FeCoB in Ima2, #46, +1.5% (001) biaxial strain, out-of-plane dimension fixed
functional: DFT-PBEsol
average distance from each atom to its closest neighbor: 2.123 Å
shortest bond length from Fe to its first coordination sphere: 2.143 Å
largest Fe–ligand distance in the first coordination shell: 2.678 Å

W₂MoReS₈ in P3m1, #156, under +1.5% shear between [1-100] and [0001]
functional: r2SCAN+D3(BJ)
average distance from each atom to its closest neighbor: 2.398 Å
shortest bond length from W to its first coordination sphere: 2.406 Å
largest W–ligand distance in the first coordination shell: 2.408 Å